Cu$_2$IrO$_6$ [Pnnm] by r2SCAN -> C$_{44}$ 71.7 GPa, C$_{55}$ 74.3 GPa, C$_{66}$ 42.9 GPa
In$_2$O$_6$ScY [R3] by r2SCAN -> C$_{15}$ -6.5 GPa
C$_7$H$_5$NO$_5$Sr [P-1] by r²SCAN+rVV10 -> C$_{24}$ -2.5 GPa, C$_{25}$ 0.7 GPa, C$_{26}$ -9.8 GPa, C$_{34}$ -9.4 GPa, C$_{35}$ 26.8 GPa, C$_{36}$ -0.8 GPa
Ba2HfO4 [I4/mmm] by r2SCAN -> C$_{11}$ 242 GPa, C$_{12}$ 59.9 GPa, C$_{13}$ 69.0 GPa, C$_{33}$ 200 GPa, C$_{44}$ 45.9 GPa, C$_{66}$ 68.3 GPa
AgCuGaF6 [C2/c] by r2SCAN -> C$_{11}$ 95.3 GPa, C$_{12}$ 59.8 GPa, C$_{13}$ 34.6 GPa, C$_{22}$ 115 GPa, C$_{23}$ 40.6 GPa, C$_{33}$ 47.0 GPa
Bi$_6$CaO$_{20}$V$_4$ [P-1] by r2SCAN -> C$_{24}$ 5.4 GPa, C$_{25}$ 2.6 GPa, C$_{26}$ 0.3 GPa, C$_{34}$ 7.7 GPa, C$_{35}$ -5.5 GPa, C$_{36}$ 8.8 GPa
CeFeSi2 [P-1] by r2SCAN -> C$_{24}$ 4.7 GPa, C$_{25}$ 0.6 GPa, C$_{26}$ 1.0 GPa, C$_{34}$ 21.6 GPa, C$_{35}$ -0.9 GPa, C$_{36}$ 0.6 GPa
ZnSeO3·H2O [P21/c] by r²SCAN+rVV10 -> C$_{46}$ -4.0 GPa